InGa2As3 (Pm, monoclinic), neutral antisite Ga on the As sublattice (Ga_As) (site 3 of 6), 24-atom cell, from the pure elements | r2SCAN meta-GGA (remark: doubtful) | defect formation energy 1.76 eV
TaNbC2 (P4/mmm, tetragonal), neutral Nb vacancy (V_Nb), 32-atom cell, from the pure elements | DFT (PBE) (remark: doubtful: it includes the strain energy of another functional's geometry) | defect formation energy 4.18 eV
WMoSe4 (P-6m2, hexagonal), neutral antisite Se on the W sublattice (Se_W), 24-atom cell, from the pure elements | rev-vdW-DF2 (remark: doubtful: it includes the strain energy of another functional's geometry) | defect formation energy 4.90 eV
wurtzite InAs, neutral In self-interstitial (In_i), under -3% of biaxial strain in the (0001) plane, 36-atom cell, In-rich | PW91 (remark: doubtful: it includes the strain energy of another functional's geometry) | defect formation energy 2.50 eV
HgZnS2 (P63mc, hexagonal), neutral interstitial Cu (Cu_i), 32-atom cell, from the pure elements | RPBE (remark: doubtful: it includes the strain energy of another functional's geometry) | defect formation energy 2.36 eV
Ba4Ta2O9 (P63/m, hexagonal), neutral Ba vacancy (V_Ba) (site 3 of 3), 30-atom cell, from the pure elements | DFT (PBE) (remark: doubtful: it includes the strain energy of another functional's geometry) | defect formation energy 7.77 eV
MgCd3Zn2O6 (P3m1, trigonal), neutral antisite Cd on the Mg sublattice (Cd_Mg), 48-atom cell, from the pure elements | rVV10 (remark: doubtful: it includes the strain energy of another functional's geometry) | defect formation energy 3.59 eV
B12P6As3BiSb2 (Pm, monoclinic), neutral antisite As on the B sublattice (As_B) (site 9 of 9), 24-atom cell, from the pure elements | PET-MAD-S 1.6 (machine-learned potential) (remark: doubtful: the cell, or its vacuum, may be too small for this result) | defect formation energy 2.73 eV
InGaAl4N6 (Cm, monoclinic), neutral interstitial H (H_i), 36-atom cell, from the pure elements | DFT (PBEsol) | defect formation energy 2.17 eV
Mo2S2SeTe (P3m1, trigonal), neutral antisite Se on the Mo sublattice (Se_Mo) (next to 3 S and 3 Te), 24-atom cell, from the pure elements | SevenNet-0 (machine-learned potential) (remark: doubtful: it includes the strain energy of another functional's geometry) | defect formation energy 3.34 eV
FePd (R-3m, rhombohedral), neutral Fe vacancy (V_Fe), 32-atom cell, Fe-rich | DFT (PBE) | defect formation energy 1.27 eV
TaW2 (Fmmm, orthorhombic), neutral interstitial H (H_i), 36-atom cell, W-rich | PET-MAD-S 1.6 (machine-learned potential) | defect formation energy 0.11 eV